First-principles data

Calculations on MnFe5Al6 (Cmmm, #65) with DFT (PBEsol) yield a cell parameter a of 4.028 angstrom, a unit-cell edge length b of 12.12 angstrom and a c-axis length of 5.746 angstrom.
With r2SCAN meta-GGA, we obtain for Cs substituting for Rb in Rb2NiBr5 (I4mm) (1 in 8) a cell parameter a of 7.547 angstrom, a c-axis length of 9.787 angstrom, a mean dopant-site bond length (CN = 10) of 3.725 angstrom and a ΔV/V (per-atom volumes) of 1.241 %.
Calculations on Rb2ThCl2I4 (C2/m, #12) with HSE06 hybrid DFT yield a cell parameter a of 13.61 angstrom, a unit-cell edge length b of 8.632 angstrom and a c-axis length of 6.788 angstrom.
With r2SCAN meta-GGA, we obtain for Au6Cu5 (Immm, #71) a cell parameter a of 4.067 angstrom, a unit-cell edge length b of 6.808 angstrom, a c-axis length of 12.15 angstrom, a volumetric mass density of 14.80 g/cm^3, a mean distance to the closest neighbouring atom of 2.635 angstrom and a shortest interatomic distance of 2.608 angstrom.
With r2SCAN meta-GGA, we obtain for Zr8Ge2C3N3 (P-3m1, #164) a cell parameter a of 3.307 angstrom and a c-axis length of 24.29 angstrom.
With r2SCAN meta-GGA, we obtain for RhNiCu2 (I-4m2, #119) a cell parameter a of 3.663 angstrom and a c-axis length of 7.117 angstrom.
Calculations on a substitutional Hf impurity at the Zr site (HfZr) (8-fold site) in Zr5Pb3 (P63/mcm, #193) (Hf doping level: 5%) with r2SCAN meta-GGA yield a cell parameter a of 8.620 angstrom, a c-axis length of 5.866 angstrom, a mean dopant-site bond length (CN = 8) of 3.005 angstrom and a ΔV/V (per-atom volumes) of -0.198 %.
With r2SCAN meta-GGA, we obtain for a substitutional Si impurity at the W site (SiW) in zinc tungsten oxide (P2/c, #13) (substitution level 1/4) a cell parameter a of 4.617 angstrom, a unit-cell edge length b of 5.673 angstrom, a c-axis length of 4.880 angstrom, a mean dopant-site bond length (CN = 6) of 1.787 angstrom and a ΔV/V (per-atom volumes) of -2.787 %.
With DFT (PBEsol), we obtain for RbNaPb2Sb2 (Cm) a cell parameter a of 7.852 angstrom, a unit-cell edge length b of 4.554 angstrom, a c-axis length of 11.97 angstrom, a volumetric mass density of 5.946 g/cm^3, a mean distance to the closest neighbouring atom of 3.119 angstrom and a mean nearest-neighbour (NN) distance of antimony for a coordination number of 3 of 2.998 angstrom.
With r2SCAN meta-GGA, we obtain for a substitutional Sb impurity at the Al site (SbAl) in chalcopyrite copper aluminum selenide (I-42d, #122) (substitution level 1/8) a cell parameter a of 5.634 angstrom, a c-axis length of 11.22 angstrom, a mean dopant-site bond length (CN = 4) of 2.742 angstrom and a ΔV/V (per-atom volumes) of 2.961 %.
With r2SCAN meta-GGA, we obtain for a substitutional Zn impurity at the Ge site (ZnGe) (next to 10 Mo) in Mo5Ge3 (C2/c, #15) (substitution level 1/12) a cell parameter a of 11.02 angstrom, a unit-cell edge length b of 9.843 angstrom, a c-axis length of 4.957 angstrom, a mean dopant-site bond length (CN = 10) of 2.699 angstrom and a ΔV/V (per-atom volumes) of -0.107 %.
With r2SCAN meta-GGA, we obtain for HfTaNi6 (P-6m2) a cell parameter a of 5.156 angstrom and a c-axis length of 4.261 angstrom.
Calculations on a substitutional Sb impurity at the Bi site (SbBi) in Ag2SnBiTe4 (P2/m, #10) (substitution level 1/4) with r2SCAN meta-GGA yield a cell parameter a of 7.440 angstrom, a unit-cell edge length b of 4.331 angstrom, a c-axis length of 7.529 angstrom, a mean dopant-site bond length (CN = 6) of 3.083 angstrom and a ΔV/V (per-atom volumes) of -0.561 %.
With r2SCAN meta-GGA, we obtain for Sr5Au4Ge (P4/mmm, #123) a cell parameter a of 3.796 angstrom, a c-axis length of 19.27 angstrom, a volumetric mass density of 7.767 g/cm^3, a mean distance to the closest neighbouring atom of 3.287 angstrom and a shortest interatomic distance of 3.276 angstrom.
Calculations on a substitutional Ag impurity at the Mg site (AgMg) in Sr2MgSO6 (Fm-3m, #225) (substitution level 1/4) with r2SCAN meta-GGA yield a cell parameter a of 7.625 angstrom, a mean dopant-site bond length (CN = 6) of 2.206 angstrom and a ΔV/V (per-atom volumes) of 3.869 %.
Calculations on Nb substituting for Sb (6-fold site) in Sb4Te3 (R-3m) (1 in 28) with r2SCAN meta-GGA yield a cell parameter a of 4.294 angstrom, a c-axis length of 43.73 angstrom, a mean dopant-site bond length (CN = 6) of 2.894 angstrom and a ΔV/V (per-atom volumes) of -0.313 %.
Calculations on Sn substituting for Mg (4-fold site) in Mg2SiO4 (Cmc21) (1 in 20) with HSE06 hybrid DFT yield a cell parameter a of 2.787 angstrom, a unit-cell edge length b of 9.471 angstrom, a c-axis length of 9.415 angstrom and a ΔV/V (per-atom volumes) of 2.699 %.
Calculations on SrNiAgGe (P4/nmm, #129) with DFT (PBEsol) yield a cell parameter a of 3.951 angstrom, a c-axis length of 10.84 angstrom, a volumetric mass density of 6.416 g/cm^3, a mean distance to the closest neighbouring atom of 2.656 angstrom and a shortest interatomic distance of 2.327 angstrom.
Calculations on a substitutional Mo impurity at the Fe site (MoFe) (site 1 of 4) in ScTi3Fe8 (R3m, #160) (substitution level 1/24) with r2SCAN meta-GGA (remark: doubtful) yield a cell parameter a of 4.879 angstrom, a c-axis length of 24.02 angstrom, a mean dopant-site bond length (CN = 6) of 2.504 angstrom and a ΔV/V (per-atom volumes) of 1.042 %.
With r2SCAN meta-GGA, we obtain for a substitutional Sn impurity at the In site (SnIn) (5-fold site) in In3GeO6 (Cmc21, #36) (substitution level 1/12) a cell parameter a of 8.595 angstrom, a unit-cell edge length b of 10.80 angstrom, a c-axis length of 5.609 angstrom, a mean dopant-site bond length (CN = 5) of 2.359 angstrom and a ΔV/V (per-atom volumes) of 0.551 %.
Calculations on Cd substituting for Bi in USbBi (P4/nmm) (1 in 8) with DFT (PBEsol) yield a cell parameter a of 4.336 angstrom, a c-axis length of 8.606 angstrom, a mean dopant-site bond length (CN = 12) of 3.363 angstrom and a ΔV/V (per-atom volumes) of -1.105 %.
Calculations on a substitutional Au impurity at the Si site (AuSi) in 2H-carborundum (Au doping level: 6.25%) with r2SCAN meta-GGA yield a cell parameter a of 3.102 angstrom, a c-axis length of 5.104 angstrom, a mean dopant-site bond length (CN = 4) of 2.145 angstrom and a ΔV/V (per-atom volumes) of 2.885 %.
Calculations on In substituting for Ga in BaGaAl (P4/nmm) (1 in 8) with r2SCAN meta-GGA (remark: doubtful: the k-mesh, or the interpolation on it, may be too coarse) yield a cell parameter a of 4.518 angstrom and a c-axis length of 8.351 angstrom.
Calculations on a substitutional Be impurity at the In site (BeIn) in φ-AgIn2 (substitution level 1/16) with r2SCAN meta-GGA (remark: doubtful: the k-mesh, or the interpolation on it, may be too coarse) yield a cell parameter a of 6.821 angstrom and a c-axis length of 5.693 angstrom.